Computed values

Formula  Symmetry  Method  Result
triclinic K$_2$PbO$_2$ (potassium lead oxide)  No. 2  r²SCAN  distance to the next valence band 0.02 eV
monoclinic C$_{17}$H$_{16}$O$_4$S  No. 9  r2SCAN with spin–orbit coupling  valence spin splitting 0.00 meV; conduction spin splitting 0.00 meV
tetragonal intermetallic Pt$_2$NiSn  No. 123  r²SCAN  nearest neighbours (Pt–Ni) 2.77 Å; nearest neighbours (Pt–Sn) 2.77 Å
monoclinic intermetallic Ca$_2$Ir$_2$Ga$_3$  No. 12  r²SCAN  electrons per atom (filled shells, Ir 5d) 8.3; band centre from the Fermi level (filled shells, Ir 5d) -2.57 eV; electrons per atom (filled shells, Ga 4s) 1.3; band centre from the Fermi level (filled shells, Ga 4s) -6.68 eV; electrons per atom (filled shells, Ga 4p) 2.4; band centre from the Fermi level (filled shells, Ga 4p) -3.23 eV